{"compound": "ZnInGaO4", "space_group": "R3m, no. 160", "system": "Re-on-Zn substitution", "method": "HSE06", "remark": "this charge state isn't settled", "distance from the Re atom to its nearest neighbour, O (charge +2) [Å]": 1.87, "displacement of the Re atom from the lattice site (charge +2) [Å]": 0.19}
{"compound": "β-Ga2O3", "space_group": "C2/m", "system": "Re on Ga's site, on the 4i site with 6 O neighbours at a mean 2.00 Å", "method": "r2SCAN", "distance from the Re atom to its nearest neighbour, O (charge +1) [Å]": 2.01, "displacement of the Re atom from the lattice site (charge +1) [Å]": 0.04}
{"compound": "hexagonal La2O3", "space_group": "P-3m1, no. 164", "system": "Re-on-La substitution", "method": "r2SCAN", "distance from the Re atom to its nearest neighbour, O (charge -4) [Å]": 2.02, "displacement of the Re atom from the lattice site (charge -4) [Å]": 0.98}
{"compound": "B-Ta2O5", "space_group": "C2/c", "system": "Re on Ta's site", "method": "HSE06", "distance from the Re atom to its nearest neighbour, O (charge +2) [Å]": 1.72, "displacement of the Re atom from the lattice site (charge +2) [Å]": 0.06, "distance from the Re atom to its nearest neighbour, O (charge +1) [Å]": 1.71, "displacement of the Re atom from the lattice site (charge +1) [Å]": 0.07, "distance from the Re atom to its nearest neighbour, O (charge 0) [Å]": 1.80, "displacement of the Re atom from the lattice site (charge 0) [Å]": 0.10}
{"compound": "wurtzite ZnO", "space_group": "P6_3mc, no. 186", "system": "Re-on-Zn substitution", "method": "DD-RSH-CAM", "remark": "this charge state isn't settled", "distance from the Re atom to its nearest neighbour, O (charge +5) [Å]": 1.73, "displacement of the Re atom from the lattice site (charge +5) [Å]": 0.26, "distance from the Re atom to its nearest neighbour, O (charge +4) [Å]": 1.74, "displacement of the Re atom from the lattice site (charge +4) [Å]": 0.27, "distance from the Re atom to its nearest neighbour, O (charge +3) [Å]": 1.83, "displacement of the Re atom from the lattice site (charge +3) [Å]": 0.29}
{"compound": "α-SnO", "system": "Re-on-Sn substitution", "method": "r²SCAN+rVV10", "distance from the Re atom to its nearest neighbour, O (charge 0) [Å]": 2.02, "displacement of the Re atom from the lattice site (charge 0) [Å]": 0.56}
{"compound": "HfO2", "space_group": "Pca2_1, no. 29", "system": "Re-on-Hf substitution", "method": "HSE06", "distance from the Re atom to its nearest neighbour, O (charge 0) [Å]": 1.99, "displacement of the Re atom from the lattice site (charge 0) [Å]": 0.27, "distance from the Re atom to its nearest neighbour, O (charge -1) [Å]": 2.01, "displacement of the Re atom from the lattice site (charge -1) [Å]": 0.42, "distance from the Re atom to its nearest neighbour, O (charge -2) [Å]": 2.07, "displacement of the Re atom from the lattice site (charge -2) [Å]": 0.55}
{"compound": "sapphire (Al2O3)", "system": "Re-on-Al substitution", "method": "HSE06", "distance from the Re atom to its nearest neighbour, O (charge +4) [Å]": 1.79, "displacement of the Re atom from the lattice site (charge +4) [Å]": 0.08, "distance from the Re atom to its nearest neighbour, O (charge +3) [Å]": 1.80, "displacement of the Re atom from the lattice site (charge +3) [Å]": 0.06, "distance from the Re atom to its nearest neighbour, O (charge +2) [Å]": 1.89, "displacement of the Re atom from the lattice site (charge +2) [Å]": 0.04}